Computed values

formula  space group  system  theory  result
InAl3O6  R3  +2% biaxial strain in the (0001) plane  GGA-PBEsol  perpendicular strain ε_⊥ along the (0001) normal -1.225 %
Li14Co2O9  P-3  -  r²SCAN  largest atomic spin magnetic moment 2.530 μ_B
CsKCl2  R-3m  at 4 GPa  DFT-LDA  atomic volume 28.5 A^3/atom
Sc₂Te₃  -  freestanding sheet  GGA-PBEsol  CBM depth below vacuum 4.82 eV